Ba2HfSe2S2 (space group I4/mmm), interstitial H, in the growth that favours it most / r²SCAN+rVV10 with HSE06 band edges / defect formation energy ΔH_D,q (q = +1, E_F = E_V) 0.03 eV / defect formation energy ΔH_D,q (q = 0, E_F = E_V) 1.43 eV
Y2TeSe2 (space group Immm), N on Te's site, in the growth that favours it most / r²SCAN+rVV10 with HSE06 band edges (remark: further charges may be stable) / formation energy ΔE_f with the Fermi level at the center of the bandgap 2.89 eV
NdPd2Si2(001) surface (space group I4/mmm, tetragonal), top layer half a layer of Nd, then Si / DFT-r2SCAN / surface energy γ 1.69 J/m^2
HfO2 (space group Pca21), Mo on Hf's site / DD-RSH-CAM (remark: further charges may be stable) / (-/2-) thermodynamic transition level above the valence band edge 6.14 eV / (-/2-) thermodynamic transition level below the conduction band edge 1.05 eV / (2-/4-) thermodynamic transition level above the valence band edge 6.22 eV / (2-/4-) thermodynamic transition level below the conduction band edge 0.97 eV
BiCrO4F(110) surface (space group C2/m, monoclinic), top layer half a layer of O, then half a layer of O and Cr / DFT-r2SCAN / surface relaxation Δz of the outer O atoms (relative to the slab center, outward positive) -0.03 Å
LiHo3Ge2O8F2 (space group C2/c), Zr on Ho's site, site 8f at 0.12 0.29 0.15 / r²SCAN with HSE06 band edges / number of unpaired electrons outside 4f shells in charge state +1 0.00 / number of unpaired electrons outside 4f shells in charge state 0 1
AgAl0.9Ga0.1O2 (space group R-3m, rhombohedral), random-alloy phase / DFT-r2SCAN / ⟨d_NN(Ga–O)⟩ 1.98 Å / ⟨d_NN(Al–O)⟩ 1.92 Å
Cu2B2SeS3 (space group C2, monoclinic), N on the Se site / r²SCAN with HSE06 band edges / (0/-) thermodynamic transition level above the valence band edge 0.09 eV / (0/-) thermodynamic transition level below the conduction band edge 2.48 eV